First-principles data

When Ir2AuZn3 (No. 65) is calculated with PBEsol, the elastic-constant Debye temperature T_D is 308.9 K.

When IrRhZnGa (No. 216) is calculated with PBEsol, the elastic-constant Debye temperature T_D is 384.5 K.